Task: estimate the PET-OMat-S (machine-learned potential) result for ZrTi3Co2Ge2 in #6.
Answer: bulk modulus B 140 GPa

Q: What does r2SCAN give for La6In2N in #225?
A: The density of electronic states g(E) within roughly 0.4 eV on either side of the Fermi level is 0.927 states/eV per atom.